Calculated properties

Compound; Symmetry; Theory; Remark; Result
LiHfIrSi; F-43m; r2SCAN; -; average volume per atom 14.5 A^3/atom
Rb₂NaZnF₆; Fm3̄m; HSE06; without LO-TO splitting; top zone-centre optical mode 434 cm^-1